With DFT-PBE, we obtain for TiZrHf₂Si₄ in Pm (remark: doubtful: it includes the strain energy of another functional's geometry) an energy of formation of -0.86 eV per atom.